Calculated properties

| Formula | System | Method | Remark | Free energy of adsorption with harmonic vibrational contributions at 200 °C and 10 Pa [eV] | Free energy of adsorption with harmonic vibrational contributions at 300 °C and 10 Pa [eV] | Free energy of adsorption with harmonic vibrational contributions at 400 °C and 10 Pa [eV] |
|---|---|---|---|---|---|---|
| surface-bound SiH4 on silicon-terminated Mo3Si(110) | - | RPBE//rev-vdW-DF2 | the same calculation in rev-vdW-DF2 missed its lab check on binding energies | 0.36 | 0.60 | 0.85 |
| HMe-amd adsorbed on Si-terminated CoSi2(111) | HMe-amd: N,N'-dimethylacetamidine | r2SCAN+rVV10//rev-vdW-DF2 | the same calculation in rev-vdW-DF2 missed its lab check on binding energies | -0.34 | -0.06 | 0.21 |
| CH3* on Rh(211) | - | optB88-vdW//rev-vdW-DF2 | the same calculation in rev-vdW-DF2 missed its lab check on binding energies | -1.15 | -0.91 | -0.68 |
| RhI3 adsorbed on the Al/Rh-terminated RhAl(110) surface | - | RPBE//rev-vdW-DF2 | the same calculation in rev-vdW-DF2 missed its lab check on binding energies; some starts fell apart, so it may be short-lived | -2.92 | -2.63 | -2.34 |
| SiH2I2 adsorbed on Si-terminated hexagonal MoSi2(10-11) | - | optB88-vdW//rev-vdW-DF2 | the same calculation in rev-vdW-DF2 missed its lab check on binding energies | 0.55 | 0.81 | 1.06 |
| (CH3)2NNH2* on Ni(111) | - | r2SCAN+rVV10//rev-vdW-DF2 | the same calculation in rev-vdW-DF2 missed its lab check on binding energies | -0.27 | 0.00 | 0.27 |
| cyclo[CH2CH2CH2CHCH] adsorbed on Al-terminated Al3Ta(110) | - | optB88-vdW//rev-vdW-DF2 | the same calculation in rev-vdW-DF2 missed its lab check on binding energies | 0.62 | 0.89 | 1.16 |
| I(ads) as an atomic adsorbate on Si-terminated TaSi2(10-12) | - | optB88-vdW//rev-vdW-DF2 | the same calculation in rev-vdW-DF2 missed its lab check on binding energies; the surface itself rearranges | -1.73 | -1.52 | -1.31 |
| RuCp2 adsorbed on Ru(10-15) | - | RPBE//rev-vdW-DF2 | the same calculation in rev-vdW-DF2 missed its lab check on binding energies; some starts fell apart, so it may be short-lived | 0.49 | 0.75 | 1.00 |
| WOI adsorbed on Si-terminated t-WSi2(112) | - | r2SCAN+rVV10//rev-vdW-DF2 | the same calculation in rev-vdW-DF2 missed its lab check on binding energies | -4.93 | -4.62 | -4.32 |
| WOF2 adsorbed on W(110) | - | RPBE//rev-vdW-DF2 | the same calculation in rev-vdW-DF2 missed its lab check on binding energies | -2.22 | -1.94 | -1.66 |
| dmbd adsorbed on Al-terminated RuAl(100) | dmbd: 2,3-dimethylbutadiene | r2SCAN+rVV10//rev-vdW-DF2 | the same calculation in rev-vdW-DF2 missed its lab check on binding energies | -0.58 | -0.30 | -0.02 |
| MoOBr2* on Mo(110) | - | RPBE//rev-vdW-DF2 | the same calculation in rev-vdW-DF2 missed its lab check on binding energies; some starts fell apart, so it may be short-lived | -1.86 | -1.57 | -1.28 |
| atomic I adsorbed on Ru/Si-terminated CsCl-type RuSi(110) | - | r2SCAN+rVV10//rev-vdW-DF2 | the same calculation in rev-vdW-DF2 missed its lab check on binding energies | -1.80 | -1.59 | -1.39 |
| NO adsorbed on Al-terminated Al3Ti(110) | - | optB88-vdW//rev-vdW-DF2 | the same calculation in rev-vdW-DF2 missed its lab check on binding energies | -1.92 | -1.66 | -1.40 |
| Al(C2H5)2(acac) adsorbed on Al-terminated θ-CuAl2(001) | acac: acetylacetonate | rev-vdW-DF2 | this method missed its lab check on binding energies | -0.43 | -0.09 | 0.24 |
| C2H6 adspecies on the Si-terminated (011) surface of IrSi (cell axes b < a < c) | - | r2SCAN+rVV10//rev-vdW-DF2 | the same calculation in rev-vdW-DF2 missed its lab check on binding energies | 0.65 | 0.83 | 1.02 |
| CH2NH adsorbed on the Co/Si-terminated CoSi(100) surface | - | RPBE//rev-vdW-DF2 | the same calculation in rev-vdW-DF2 missed its lab check on binding energies | 0.15 | 0.42 | 0.69 |
| CH3CH2I* on Ir(111) | - | rev-vdW-DF2 | this method missed its lab check on binding energies | 0.05 | 0.30 | 0.54 |
| Ni(Me-amd)2 adsorbed on Ni/Si-terminated NiSi(111) | Me-amd: N,N'-dimethylacetamidinate | r2SCAN+rVV10//rev-vdW-DF2 | the same calculation in rev-vdW-DF2 missed its lab check on binding energies | -3.48 | -3.11 | -2.74 |
| CH3CCH adsorbed on Si-terminated C54-TiSi2(111) | - | RPBE//rev-vdW-DF2 | the same calculation in rev-vdW-DF2 missed its lab check on binding energies | -0.20 | 0.07 | 0.34 |
| surface-bound MoO2I2 on silicon-terminated Mo5Si3(110) | - | optB88-vdW//rev-vdW-DF2 | the same calculation in rev-vdW-DF2 missed its lab check on binding energies | -1.88 | -1.59 | -1.29 |
| SiF2 adspecies on the Si-terminated (011) surface of PtSi (cell axes b < a < c) | - | rev-vdW-DF2 | this method missed its lab check on binding energies | -0.60 | -0.34 | -0.09 |
| surface-bound Si3H8 on (210)-oriented TiSi (silicon termination, axial lengths b < c < a) | - | RPBE//rev-vdW-DF2 | the same calculation in rev-vdW-DF2 missed its lab check on binding energies; an adsorbate has partly split | 0.58 | 0.90 | 1.21 |